Calculated properties

| Formula | Space group | Method | Transverse wave speed cT in a polycrystalline solid [km/s] | Debye temperature from elastic constants [K] |
|---|---|---|---|---|
| Al1 B6 Zr2 | No. 166 | PET-OMAD-S (machine-learned potential) | 5.803 | 893.2 |
| As2 B1 Ga2 Sb1 | No. 156 | GGA-PBEsol | 3.068 | 366.3 |